When an O atom (of a hydroxyl; neighbours Ga at 1.89 Å (which has 4 O), Zn at 2.03 Å (4 O); H at 0.999 Å; 1.0 Å from the defect) at interstitial H (charge +1; as a hydroxyl; nearest metals Ga at 2.4 Å, Zn at 2.4 Å, Zn at 2.5 Å, Zn at 2.9 Å and Zn at 3.0 Å) in amorphous oxide of Ga and Zn in the atomic ratio 1:2 is calculated with r2SCAN with a full core hole (remark: such values missed their lab check; a learned potential made the glass; includes a lasting rearrangement of the glass), the shift of the onset of the O K-edge absorption (relative to the same atom without the defect) is 1.15 eV and the shift of the centroid of the O K-edge absorption (relative to the same atom without the defect) is 1.20 eV.